Simulation summary

When the aqueous cleavage of the Si-H bond of Si-H on the dimer of a nine-atom cage cut from Si(100) and capped with H (a cluster model of silicon) by NH2O⁻ (microsolvated by 3 extra waters, 1 mol/L etchant, associative route) is calculated with PBE0-D3(BJ)/SMD//B3LYP-D4 (remark: this method missed its lab check), the complexation free energy at 25 °C (reactant complex minus separated reactants) is 24.5 kJ/mol, the Gibbs free energy of the first transition state (Si-O bond formation) relative to the separated reactants at 25 °C is 31.1 kJ/mol, the G_rel of the intermediate (adduct, 25 °C, separated reactants as reference) is 12.8 kJ/mol, the ΔG‡ of TS2 (Si–H scission with H transfer, 25 °C) measured from the separated reactants is 78.4 kJ/mol and the Gibbs energy ΔG of the post-reactive complex relative to the reactants at infinite separation (25 °C) is -29.9 kJ/mol. When B-N bond hydrolysis (aq) of the BN cluster model B(OH)2-NHBH2 (associative pathway in pure water, 3 extra explicit H2O) is calculated with PBE0-D3(BJ)/SMD//B3LYP-D4 (remark: this method missed its lab check), the complexation free energy at 25 °C (reactant complex minus separated reactants) is 12.3 kJ/mol, the G(TS2, 3 H transfers) − G(separated reactants) at 25 °C is 93.9 kJ/mol and the Gibbs free energy of the second intermediate (adduct) relative to the separated reactants at 25 °C is 66.7 kJ/mol. We ran r²SCAN-D4/SMD//B3LYP-D4 on the aqueous cleavage of the Ga-O bond of GaF2(H2O)-OGa(OH)2(H2O) (a cluster model of Ga2O3) by HCl (3 further explicit waters, etchant at 1 mol/L, its parts already together, a path on which the metal first binds the new group) (remark: this method missed its lab check; includes the metal's uptake of water; the metal may hold too few waters; forms with a further bridge, which can be much lower, were left out) and found that its complexation free energy at 25 °C (reactant complex minus separated reactants) is -59.6 kJ/mol, its Gibbs free energy of the first transition state (Ga-Cl bond formation) relative to the separated reactants at 25 °C is -24.2 kJ/mol, its ΔG of the intermediate vs. separated reactants (bond intact, new ligand other than H2O on the metal, 25 °C) is -64.3 kJ/mol and its relative free energy of TS2 at 25 °C (Ga-O cleavage, separated reactants taken as zero) is -33.7 kJ/mol. When the B(NH2)(OH)–NHB(NH2)2 cluster model of boron nitride with its B–N bond cleaved by HF in aqueous solution (microsolvated by 3 extra waters, 1 mol/L etchant, associative route) is calculated with r²SCAN-D4/SMD//B3LYP-D4 (remark: this method missed its lab check), the complexation free energy at 25 °C (reactant complex minus separated reactants) is 5.6 kJ/mol, the Gibbs free energy of the first transition state (B-F bond formation) relative to the separated reactants at 25 °C is 28.5 kJ/mol, the Gibbs energy change from the separated reactants to the first intermediate (adduct) at 25 °C is -18.0 kJ/mol, the Gibbs free energy of the second intermediate (adduct) relative to the separated reactants at 25 °C is 1.9 kJ/mol, the free energy of adduct intermediate IM3 with respect to the isolated reactants at 25 °C is -1.3 kJ/mol and the ΔG(TS4) vs. separated reactants (B–N cleavage, 25 °C) is 18.0 kJ/mol. When the aqueous cleavage of the Si-N bond of Si(OH)3-NH2 (a cluster model of silicon nitride) by F⁻ (6 further explicit waters, etchant at 1 mol/L, associative path) is calculated with LC-ωPBE-D3(BJ)/SMD//B3LYP-D4 (remark: this method missed its lab check), the complexation free energy at 25 °C (reactant complex minus separated reactants) is 12.2 kJ/mol, the Gibbs free energy of the first transition state (Si-F bond formation) relative to the separated reactants at 25 °C is 39.0 kJ/mol, the G_rel of the intermediate (adduct, 25 °C, separated reactants as reference) is 4.5 kJ/mol, the relative free energy of TS2 at 25 °C (Si-N cleavage, separated reactants taken as zero) is 11.4 kJ/mol and the Gibbs energy ΔG of the post-reactive complex relative to the reactants at infinite separation (25 °C) is -27.0 kJ/mol. When aqueous Si-N bond scission in Si(NH2)F2-N(SiH3)2 (a cluster representing silicon nitride) by H3PO4 in the presence of H3O⁺ (associative route in 1 M pre-associated etchant with 3 extra explicit solvent waters) is calculated with PBE0-D3(BJ)/SMD//B3LYP-D4 (remark: this method missed its lab check), the complexation free energy at 25 °C (reactant complex minus separated reactants) is 12.9 kJ/mol, the Gibbs energy change from the separated reactants to the first intermediate (adduct) at 25 °C is -21.8 kJ/mol, the Gibbs energy at 25 °C of the second transition state, where the silicon–oxygen bond forms, referenced to infinitely separated reactants is -7.4 kJ/mol, the Gibbs free energy of the second intermediate (adduct) relative to the separated reactants at 25 °C is -22.3 kJ/mol, the ΔG‡ for H transfer via TS3 measured from the separated reactants at 25 °C is 1.4 kJ/mol and the free energy of adduct intermediate IM3 with respect to the isolated reactants at 25 °C is -46.5 kJ/mol. We ran ωB97M-V/SMD//B3LYP-D4 on the aqueous cleavage of the Ge-H bond of GeH3-H by F⁻ with NH4⁺ (extra explicit H2O: 3, etchant: 1 mol/L, preassociated, pathway: direct, no adduct) (remark: this method missed its lab check) and found that its complexation free energy at 25 °C (reactant complex minus separated reactants) is 29.1 kJ/mol, its ΔG‡ vs. separated reactants (Ge–F formation, Ge–H cleavage, H transfer, 25 °C) is 148.7 kJ/mol and its Gibbs energy ΔG of the post-reactive complex relative to the reactants at infinite separation (25 °C) is 42.5 kJ/mol. When the aqueous cleavage of the Si-O bond of Si(OSiH3)3-OSiH3 (a cluster model of SiO2) by F⁻ with NH4⁺ (3 further explicit waters, etchant at 1 mol/L, its parts already together, associative path) is calculated with PBE0-D3(BJ)/SMD//B3LYP-D4 (remark: this method missed its lab check), the complexation free energy at 25 °C (reactant complex minus separated reactants) is 35.3 kJ/mol, the Gibbs free energy of the first transition state (Si-F bond formation) relative to the separated reactants at 25 °C is 54.0 kJ/mol, the G_rel of the intermediate (adduct, 25 °C, separated reactants as reference) is 36.8 kJ/mol, the relative free energy of TS2 at 25 °C (Si-O cleavage, separated reactants taken as zero) is 82.6 kJ/mol and the Gibbs energy ΔG of the post-reactive complex relative to the reactants at infinite separation (25 °C) is 47.9 kJ/mol.